## alpha-quartz SiO2 in P3221, Ga on Si's site next to interstitial H, charge -1, spin 1/2, about C1 symmetry, nucleus: O with 2 Si at 1.61 to 1.62 Å, 3.27 Å from the atom with the most spin
hybrid DFT (HSE06) results
remark: this charge is never the stable one
isotropic ¹⁷O hyperfine coupling a: -15.0 MHz
axial ¹⁷O hyperfine coupling b (A∥ = a + 2b): -1.58 MHz
quadrupole coupling eQVzz/h of ¹⁷O: -5.37 MHz
field-gradient asymmetry η: 0.20
net spin on the atom (in its Voronoi cell): 0.024 electrons
net s spin on the atom (in its PAW sphere): 0.002 electrons

## monoclinic HfO2 in P21/c, Co on Hf's site, charge -1, spin 2, about C1 symmetry, nucleus: O with 1 Co at 2.02 Å and 2 Hf at 2.02 to 2.03 Å, 2.02 Å from the atom with the most spin
hybrid DFT (HSE06) results
isotropic ¹⁷O hyperfine coupling a: -14.8 MHz
axial ¹⁷O hyperfine coupling b (A∥ = a + 2b): -5.96 MHz
quadrupole coupling eQVzz/h of ¹⁷O: -2.03 MHz
field-gradient asymmetry η: 0.74
net spin on the atom (in its Voronoi cell): 0.147 electrons
net s spin on the atom (in its PAW sphere): 0.008 electrons